{"formula": "Ta(110) with a terrace Cl density of 0.8 per nm²", "case": "etch step *TaO + *Cl → TaOCl(g) (the Ta is an adatom, and takes Cl from the terrace), surface area of 1.23 nm² per cell", "xc": "r²SCAN+rVV10", "qTS(Cl) of the reacting atom (Bader) [e]": -0.74}